Si(111), with one H on each top Si atom, after replacing 2.6 H per nm² by Cl, removal of one surface atom as SiCl2(g), 1.15 nm² cell
functional: HSE06//r²SCAN+rVV10
remark: not checked against measurements; an upper bound
lowest-energy removal cost among the sites examined, any ligands taken off the surface: 6.32 eV